DFT results

LDA gives Al$_3$PAs$_2$ (space group P3m1, trigonal) an elastic modulus C$_{13}$ of 42.89 GPa, an elastic modulus C$_{33}$ of 155.6 GPa, an elastic modulus C$_{44}$ of 37.93 GPa, a Voigt-Reuss-Hill Poisson ratio ν$_{VRH}$ of 0.273, a Vickers hardness H$_V$ from an empirical formula of 6.508 GPa and a polycrystalline longitudinal elastic wave velocity v$_l$ of 6.411 km s⁻¹. PBEsol predicts that Sc2BiAs (space group R-3m) has an elastic modulus C$_{13}$ of 62.09 GPa, an elastic modulus C$_{33}$ of 113.3 GPa, an elastic modulus C$_{44}$ of 58.12 GPa, a Voigt-Reuss-Hill Poisson ratio ν$_{VRH}$ of 0.285, a polycrystalline longitudinal elastic wave velocity v$_l$ of 4.371 km s⁻¹ and a transverse wave speed c$_T$ in a polycrystalline solid of 2.397 km s⁻¹. PBEsol gives Na3Sr3P2Sb (space group P-62m) an elastic modulus C$_{13}$ of 20.23 GPa, an elastic modulus C$_{33}$ of 82.24 GPa, an elastic modulus C$_{44}$ of 30.32 GPa, a Voigt-Reuss-Hill Poisson ratio ν$_{VRH}$ of 0.197, a polycrystalline longitudinal elastic wave velocity v$_l$ of 4.566 km s⁻¹ and a transverse wave speed c$_T$ in a polycrystalline solid of 2.806 km s⁻¹. PBEsol predicts that aluminum tetraoxycarbide (space group I$\bar{4}$, tetragonal) has an elastic modulus C$_{13}$ of 104.2 GPa, an elastic modulus C$_{33}$ of 166.8 GPa, an elastic modulus C$_{44}$ of 98.23 GPa, a Voigt-Reuss-Hill Poisson ratio ν$_{VRH}$ of 0.289, a polycrystalline longitudinal elastic wave velocity v$_l$ of 8.422 km s⁻¹ and a transverse wave speed c$_T$ in a polycrystalline solid of 4.590 km s⁻¹.